## monoclinic Ca5Mg3Cl16 (Cm, #8)
r2SCAN+rVV10 results
volume: 26 Å³ per atom

## tetragonal Mo2Mn5SiB2 (P4/mbm, #127)
r²SCAN results
volume: 11 Å³ per atom